Computed values

Formula, Case, Theory, Remark, Shortest bond from adsorbate N to surface Ru [Å], N-O bond length within the adsorbate [Å]
NO adsorbed on a Ru(0001) slab already carrying 3.1 Me-amd per nm², "1.59 nm² cell, Me-amd: N,N'-dimethylacetamidinate", rev-vdW-DF2, "the layer rearranges into a higher form than its reference, and a lower one may exist", 2.04, 1.26